Computed values

W₃MnCo₄B₄(102) (space group Pm)
functional: r2SCAN
E_surf: 3.4 J/m2

NiCoMoS₄ (space group P1)
functional: r2SCAN+rVV10
V/N: 16 Å³ per atom

Nb₃Mn (space group Pm3̄n)
functional: PBEsol
crystallographic density D_x: 8.67 g/cm3
signed distance to the hull of all other phases (positive above): 90 meV atom⁻¹
electronic density of states at the Fermi level N(E_F): 1.03 per eV per atom

Ti₂Mo₃Al₅ (space group Cmmm)
functional: r2SCAN
V/N: 15 Å³ per atom

VZn₂(112̄2) (space group P6/mmm)
functional: r2SCAN+D4
workfunction: 4.3 eV

TaV₃O₈ (space group C2)
functional: r2SCAN+U
shear modulus: 104 GPa
modulus of elasticity: 270 GPa

CuGa₂RhS₅ (space group R3m)
functional: r2SCAN+rVV10
calculated band gap: 0.0 eV

copper divanadate (space group Fdd2)
functional: HSE06
average altermagnetic splitting ⟨ΔE⟩ from HSE06: 0.017 eV

CeScCdH₇ (space group P4/nmm)
functional: r2SCAN+rVV10
ΔE_f: -0.3 eV/atom

Fe7B3 (space group P63mc), (11-20) surface
functional: r2SCAN
E_surf: 2.7 J/m2

Ti₁₂W₁₆C₁₉ (space group R3m)
functional: r2SCAN
crystallographic density D_x: 11.62 g/cm3
signed distance to the hull of all other phases (positive above): 33 meV atom⁻¹
atomization energy per atom: 7.53 eV/atom
electronic density of states at the Fermi level N(E_F): 0.33 per eV per atom

ZrNbAl (space group Cmmm)
functional: r2SCAN
crystallographic density D_x: 6.26 g/cm3
signed distance to the hull of all other phases (positive above): 66 meV atom⁻¹
atomization energy per atom: 5.56 eV/atom
electronic density of states at the Fermi level N(E_F): 0.98 per eV per atom

Cr₄Sb₂P₃ (space group C2/m)
functional: r2SCAN+rVV10
largest atom-resolved magnetic moment: 2.61 μB
net magnetization: 0.00 T
absolute spin polarisation at the Fermi level: 0.00 %

Mo₄C (space group P2₁/c)
functional: r2SCAN
ΔE_f: 0.0 eV/atom

Ti8C3N (space group P63mc)
functional: r2SCAN
B_0: 164 GPa

CuPd2F6 (space group Pbca)
functional: r2SCAN
largest atom-resolved magnetic moment: 1.37 μB
net magnetization: 0.00 T
magnetic energy difference ΔE = E_other − E_FM (lowest-energy other order): -66 meV per magnetic atom

LaVAs2 (space group P4/nmm)
functional: r2SCAN
crystallographic density D_x: 6.54 g/cm3
atomization energy per atom: 4.66 eV/atom
electronic density of states at the Fermi level N(E_F): 0.364 per eV per atom

CrTiN₂ (space group R3̄m), double counting: fixed, bands: r2scan, kelvin: 600
functional: r2SCAN+DMFT at 600 K with a fixed double counting, paramagnetic
E_g (DMFT, paramagnetic): 0.0 eV
largest PM-state long-lived site magnetic moment along one axis calculated with DMFT: 1.76 μB
highest DMFT-calculated instantaneous local moment along the quantization axis: 2.35 μB

MgPdF₅ (space group Cm)
functional: r2SCAN
net spin moment: 0.0 μ_B/atom

NiWSiO₆ (space group P312)
functional: r2SCAN+U
V/N: 9 Å³ per atom

Sc₂S₅ (space group C2)
functional: r2SCAN+rVV10
crystallographic density D_x: 3.04 g/cm3
signed distance to the hull of all other phases (positive above): 192 meV atom⁻¹
atomization energy per atom: 4.79 eV/atom

Ti₃AlP₄ (space group P3̄m1)
functional: r2SCAN+rVV10
crystallographic density D_x: 3.89 g/cm3
atomization energy per atom: 5.16 eV/atom
electronic density of states at the Fermi level N(E_F): 0.477 per eV per atom

K₂SiC₂₃N(PF₆)F₆ (space group P1)
functional: r2SCAN+rVV10
signed distance to the hull of all other phases (positive above): 35 meV atom⁻¹

K₅Hf₃Ti₄Te₁₄ (space group P3̄m1)
functional: r2SCAN
remark: the magnetic order is undecided
largest atom-resolved magnetic moment: 0.99 μB
net magnetization: 0.05 T
absolute spin polarisation at the Fermi level: 64 %
magnetic energy difference ΔE = E_other − E_FM (lowest-energy other order): 0.0 meV per magnetic atom

Zr₂W₃B₃ (space group Cmcm)
functional: r2SCAN
crystallographic density D_x: 12.14 g/cm3
signed distance to the hull of all other phases (positive above): 79 meV atom⁻¹
atomization energy per atom: 7.28 eV/atom
electronic density of states at the Fermi level N(E_F): 0.23 per eV per atom

Sc₂GeSe₅ (space group Imm2)
functional: r2SCAN+rVV10
crystallographic density D_x: 4.72 g/cm3
signed distance to the hull of all other phases (positive above): 36 meV atom⁻¹
atomization energy per atom: 4.56 eV/atom

Mg₃SbN (space group P6₃/mmc)
functional: r2SCAN
V/N: 18 Å³ per atom

ζ-divanadium pentoxide(201)
functional: r2SCAN
E_surf: 0.2 J/m2

Ag₃Ni₂O₆(112̄2) (space group P6₃/mcm)
functional: r2SCAN
remark: perhaps lowered by a distortion
E_surf: 0.7 J/m2

NiB₃ (space group P1̄)
functional: r2SCAN
net spin moment: 0.0 μ_B/atom

triclinic RhBi₂
functional: r2SCAN+DMFT at 600 K with a fixed double counting
smaller of the magnetic-ion shares of the valence and conduction band edge states in DMFT, taken as 0 when no gap exists or a wide band sets it: 0.00 %

Ni₂Ir₂S₅ (space group Pbcn)
functional: r2SCAN+rVV10
crystallographic density D_x: 8.27 g/cm3
signed distance to the hull of all other phases (positive above): 91 meV atom⁻¹
atomization energy per atom: 4.91 eV/atom